binary-encounter-Bethe (BEB) theory on G0W0 levels//ωB97X-D3(BJ) predicts that gaseous As(NEtMe)2(OH) (name: bis(ethylmethylamino)(hydroxy)arsine) (remark: not checked against measurements) has a total electron-impact ionization cross section at 70 eV of 28.7 Å², a total electron-impact ionization cross section at 100 eV of 27.9 Å², a total electron-impact ionization cross section at 200 eV of 22.1 Å², a total electron-impact ionization cross section at 500 eV of 12.9 Å² and a total electron-impact ionization cross section at 1000 eV of 7.83 Å².

LC-ωPBE-D3(BJ)/SMD//B3LYP-D4 predicts that the aqueous cleavage of the Si-N bond of Si(SiH3)3-NHSiH3 (a cluster model of silicon-rich nitride) by water (microsolvated by 3 additional waters, in pure water, associative channel) (remark: this method missed its lab check; ωB97M-V's Si-N barriers are far below those from measured etch rates) has a Δ‡G at 25 °C (greatest increase from the reactants or any preceding local minimum) of 105.8 kJ mol⁻¹ and a log10 of the pseudo-first-order Eyring rate constant per bond in s⁻¹ at 25 °C in pure water of -5.7.

HSE06 hybrid DFT gives Hf on Al's site next to a vacancy of O in α-Al2O3 (R-3c) (charge -1, spin 1, about C1 symmetry, nucleus: Al with 5 O at 1.88 to 2.02 Å, 3.02 Å from the atom with the most spin) (remark: the ground state is unsure; the isotropic part lacks core polarization) a ²⁷Al isotropic hyperfine coupling constant of 67.0 MHz and an axial part b of the aluminum-27 hyperfine interaction (A∥ = A_iso + 2b) of 3.97 MHz.

r2SCAN on r2SCAN+rVV10 geometries gives a surface Hf atom (bonded to H and 6 O; 0.9 Å below the adsorbate-free surface's top heavy atom; one of 2 alike) beside intact adsorbed SiH4 on bare m-HfO₂(1̄11) surface (areal coverage of 0.76 per square nanometer) (remark: at best metastable, as a reacted form is lower) an initial-state Bader charge of Hf (no core hole) of 2.60 e, an atoms-in-molecules (AIM) charge on Hf with the core vacancy present and its charge counted of 2.70 e and a difference between the highest and lowest initial-state Hf 4f7/2 shifts of like atoms of 0.14 eV.

HISS gives a V_O–H complex near the Si(001)/Si₄O₅N₂ interface (4.7 Å into the a-Si₄O₅N₂ from interface 1) (remark: one site in one model; the defect moves or rebonds away from this site; its rebonding leaves an atom further out short of a bond; the passivant doesn't stay bonded at the defect; its depth differs with its charge; not checked against measurements) a binding energy Eb referenced to an isolated H atom, positive for a bound state, with the defect charge unchanged at +2 of 2.19 eV.

DFT (PBEsol) gives As at an interstitial site (Asᵢ) in 4H-CSi (4H, neutral, total moment 1 μB) (remark: from a small supercell, whose images affect the defect strongly; rough, as a distortion around the defect is nearly unstable) an on-site spring constant k_min of arsenic in the most compliant direction of 22.4 eV/Å², an intermediate principal on-site spring constant k_mid of arsenic of 23.8 eV/Å² and an As self-force constant along the stiffest principal axis of 24.5 eV/Å².

r2SCAN meta-GGA predicts that a Zn atom (neighbours O at 1.88, 1.89, 2.06 and 2.49 Å; nearest metal Ga at 2.92 Å; 2.95 Å from the defect) at interstitial H (charge +1; as a hydroxyl; nearest metals Ga at 2.3 Å, Ga at 2.6 Å, In at 2.7 Å, Zn at 3.0 Å and Ga at 3.2 Å) in a-In–Ga–Zn–O with cation ratio In:Ga:Zn = 1:4:1 (remark: such values missed their lab check; a learned potential made the glass; the sign means little, as η is near 1) has a QCC C_Q for Zn-67 of 43.9 MHz and an EFG asymmetry parameter η of 0.94.

r2SCAN with a full core hole gives an O atom (neighbours In at 2.11 Å (which has 5 O), In at 2.15 Å (6 O), In at 2.22 Å (6 O), In at 2.40 Å (6 O)) in a-In–Ga–Zn–O with cation ratio In:Ga:Zn = 3:2:1 (defect-free, melt-quenched sample 7, broadened by 1 eV, energy scale aligned to the experimental peak of ZnO) (remark: such values missed their lab check; a learned potential made the glass) an onset energy of the oxygen K-edge NEXAFS spectrum at the 0.25 Mb level of 531.39 eV, an intensity-weighted mean energy of the O K-edge absorption (528–548 eV) of 538.32 eV, an energy of the 1st of 3 peaks in the oxygen K-edge X-ray absorption spectrum of 533.5 eV, an O K-edge NEXAFS peak energy (2nd peak out of 3) of 537.4 eV and an energy of the 3rd of 3 absorption maxima at the oxygen K edge of 543.5 eV.

r2SCAN meta-GGA gives a Ga vacancy decorated with 3 H near the a-SiO₂/a-InGaZnO₄ heterointerface (2.6 Å into the a-InGaZnO₄ from interface 1) (remark: one site in one model; one charge is only metastable; includes a wider rearrangement of the stack; the same calculation in HSE06 missed its lab check) a (+1/0) charge transition level above the VBM of amorphous InGaZnO₄ of -1.13 eV.

HSE06 hybrid DFT predicts that substitutional B on the Al site (BAl) in YAG (Al₅O₁₂Y₃) (24d Wyckoff site with 4 oxygen neighbors, average site–O distance 1.77 Å) has an off-centre displacement of the B atom at charge +1 of 0.55 Å.

r2SCAN+rVV10 predicts that single Y atom on freestanding monolayer 1H-MoTe₂ with a V_Mo defect (remark: this method missed its lab check) has an adsorption energy at the most stable site, relative to the isolated atom (positive = bound) of 8.93 eV, a transition-state energy relative to the isolated atom, for passage through the sheet of -4.29 eV, an energy relative to bulk Y at its deepest site of -4.59 eV, an E_f of the penetration transition state (μ_Y = bulk Y) of 0.05 eV, an energy at the most stable site relative to an adatom on the pristine sheet of -6.91 eV and an energy relative to an adatom on the pristine sheet at the transition state for passing through of -2.27 eV.

DFT (PBEsol) predicts that Nb_4 on clean RuAl(110) (lowest-energy non-flat-lying structure) has a shortest Nb-Nb distance in the cluster of 2.46 Å, a shortest distance to a surface Ru atom of 2.45 Å, a sum of the Bader charges of the cluster atoms of 0.83 e, a cluster net spin magnetic moment from Hirshfeld analysis of 0.0 μ_B and a cluster–support adhesion energy, E_adh (gas-phase cluster fixed in the adsorbed geometry as reference, positive for binding) of 11.87 eV.

r2SCAN meta-GGA gives Co at an interstitial site (Coᵢ) in cubic O₃Sc₂ a Q_Bader(Co), q = +4 of 1.52 e, a Q_Bader(Co), q = +3 of 1.29 e, a Q_Bader(Co), q = +2 of 1.20 e, a Q_Bader(Co), q = +1 of 0.75 e, a Q_Bader(Co), q = -1 of 0.08 e and a Q_Bader(Co), q = -2 of -0.20 e.

r2SCAN meta-GGA gives an extra Sn atom in hydrogenated amorphous silicon carbonitride (SiCN:H) with 21% H (charge 0, mean over cells' lowest sites) (remark: the glass is a bond-switching model; the guest binds to a flaw of the glass in some cells) a Sn Bader charge of 0.99 e and a total spin magnetic moment of 0.0 μ_B.

RPBE on rescaled r2SCAN geometries gives Br at an interstitial site (Brᵢ) in Ni₂Si (Pnma, #62) (alternative low-energy site, Br replacing and ejecting Si, coordinated by 10 Ni and 1 Si, with one Si_Ni antisite, off-site Ni host atoms, 0.19 Å from closest ideal Si position) (remark: not checked against measurements; the whole cell distorts with the interstitial, so it may depend much on the cell's size; the small cell strains the interstitial, raising its energy) a relative energy above the r2SCAN most stable site (Br next to 9 Ni and 1 Si, host Si/Ni displaced off the lattice sites), without zero-point energy of 0.06 eV.

r2SCAN with half a core hole predicts that an O atom (neighbours Zn at 1.87 Å (which has 3 O), Zn at 2.06 Å (4 O), In at 2.23 Å (5 O), In at 2.30 Å (5 O); 3.11 Å from the defect) at an O vacancy (charge +2; the missing O was bonded to 2 In and 2 Zn; nearest metals Zn at 2.3 Å, In at 2.3 Å, In at 2.4 Å, Zn at 2.9 Å and Zn at 3.2 Å) in a-In–Ga–Zn–O with cation ratio In:Ga:Zn = 1:1:2 (smeared by 1 eV, energy axis anchored to the peak position measured for ZnO) (remark: not checked against measurements; a learned potential made the glass; includes a lasting rearrangement of the glass) has an O K-edge XAS peak cross-section (1st of 4 peaks) of 1.35 Mb, an O K-edge absorption cross section at the 2nd of 4 peaks of 0.93 Mb, a σ_abs at the 3rd of 4 O K-edge peaks of 0.84 Mb and a photoabsorption cross-section σ at O K-edge peak 4 of 4 of 0.47 Mb.

harmonic transition-state theory on r2SCAN+rVV10//rev-vdW-DF2 gives the reaction Rh(EtCp)(cod)* + O* → Rh(EtCp)* + cyclo[CH(O)CH2CH2CHCHCH2CH2CH]* on Rh(211) (cod: 1,5-cyclooctadiene) (remark: the same calculation in rev-vdW-DF2 missed its lab check on barriers; an adsorbate's ring lies on the surface, and has nearly left its metal; the barrier may be far too high, as the path may not begin at the reactant's lowest pose; only an estimate, as no saddle converged; the slab's lower magnetic state isn't used) a log10 of the forward rate constant in s⁻¹ at 200 °C, per site at unit coverages of -9.5, a log10 of the forward rate constant in s⁻¹ at 300 °C, per site at unit coverages of -5.7, a log10 of the forward rate constant in s⁻¹ at 400 °C, per site at unit coverages of -3.1 and a log10(k_rev/s⁻¹) at 300 °C, per site at unit coverages of -13.5.

r2SCAN meta-GGA predicts that an O atom (bonded to 4 Zn at 1.89 to 1.98 Å) in indium zinc oxide (amorphous, 1 In per 5 Zn) (non-defective cell, melt-quench realization 4) (remark: such values missed their lab check; a learned potential made the glass) has a C_Q (e²qQ/h) of ¹⁷O of -2.21 MHz and an EFG asymmetry parameter η of 0.79.

DFT (PBEsol) gives rutile-phase TiO₂ containing 2 Sc in place of Ti and 1 vacant O site per 24 formula units (stress-free P1 phase, most stable arrangement tested, ideal rutile frame with a ≤ b, single-domain state at fixed strain and 0 K) (remark: the same calculation in r2SCAN+rVV10 missed its lab check; a very soft mode makes the permittivity uncertain along one axis; the cell is polar, so this may be a frozen ferroelectric's response; undoped rutile TiO2 comes out much too soft) a directionally averaged static relative permittivity εr of 409, a static dielectric constant along a of 209, a static dielectric tensor component εbb of 195 and a static k value in the c direction of 820.

r2SCAN+rVV10 predicts that the reaction Sn-O + H2O → Sn-OH + H-O of one molecule with one Sn-O bond in glassy ZnSnO₃ (in the reaction product, at one Sn–O bond (2.02 Å) selected for a low-lying transition state, attacked Sn with 5 O neighbours, leaving O with 1 Zn and 2 Sn neighbours at 117° and 141° to the bond) (remark: a learned potential made the glass; other bonds change too) has a partial charge of the attacked tin from Bader analysis of 2.54 e, a q_Bader(leaving O) of -1.30 e, a QTAIM charge of the molecule's O atom of -1.33 e and a QTAIM charge of the transferred H atom of 0.62 e.

RPBE//rev-vdW-DF2 gives the surface reaction Mo(CO)₆(ads) → Mo(CO)₅(ads) + CO(ads) on Mo/N-terminated β-Mo₂N(001) (remark: this method puts whole depositions too far uphill) a reaction energy with each species adsorbed separately of -1.34 eV.

DFT (PBEsol) predicts that polar orthorhombic (Pca21) HfO2 with Ca on 6.25% of the cation sites and compensating vacancies on 3.12% of the O sites ((111) film at 0% biaxial strain, one quasi-random Hf30Ca2O62 cell, uniform polarization reversal with the polar and spacer layers swapping roles) (remark: not checked against measurements) has a barrier height for polarization switching of 65.0 meV per formula unit, an energy offset of the reversed-polarization state from the starting state, without dopant migration of 44.7 meV per formula unit and a half the switched polarization along c of 47.2 μC cm⁻².

RPBE predicts that a single Rh adatom on W(100) (remark: the same calculation in r2SCAN+rVV10 missed its lab check on barriers) has a minimum activation energy for surface diffusion by hopping of 0.842 eV, a second-lowest directional hopping barrier for surface diffusion of 0.949 eV and an exchange-mechanism migration barrier of the adatom at the surface of 1.425 eV.

LC-ωPBE-D3(BJ)/SMD//B3LYP-D4 gives hydrolytic Si–H bond scission in Si(SiH₃)(OH)₂–H promoted by the acid H₃O⁺ in aqueous solution (silicon cluster model) (1 M etchant, +3 explicit H2O, direct reaction, no adduct formed) (remark: this method missed its lab check; probably too high, as the hydronium must stay beside the bond) a G_rel of the reactant complex (RC) at 25 °C, with the infinitely separated reactants set to zero of 32.0 kJ mol⁻¹, a ΔGTS relative to the free reactants at 25 °C (Si–O formed, Si–H broken, 2 H transferred) of 115.4 kJ mol⁻¹ and a relative free energy of the product complex (PC) at 25 °C, with the sum of the isolated reactants set to zero of -38.8 kJ mol⁻¹.